Computed values

[r2SCAN] a-InGaZnO (In:Ga:Zn = 2:3:1), O atom (bonded to 3 Ga at 1.85 to 2.02 Å), defect-free, melt-quenched sample 8 (remark: such values missed their lab check; a learned potential made the glass): ¹⁷O quadrupole coupling C_Q (eQV_zz/h) = 3.40 MHz, asymmetry parameter η of the electric field gradient tensor = 0.86
[LAK on r2SCAN geometries] a-GaZnO (Ga:Zn = 5:1), O atom (bonded to 3 Ga; to 2 Ga and 1 Zn without the defect; 2.64 Å from the defect) at an O vacancy holding one H (charge -1; as H on metal; the missing O was bonded to 3 Ga and 1 Zn; nearest metals Ga at 1.6 Å, Ga at 1.7 Å, Ga at 2.3 Å, Zn at 2.6 Å and Ga at 3.4 Å) (remark: such values missed their lab check; a learned potential made the glass; metals trap two of the electrons): ¹⁷O quadrupole coupling C_Q (eQV_zz/h) = 5.10 MHz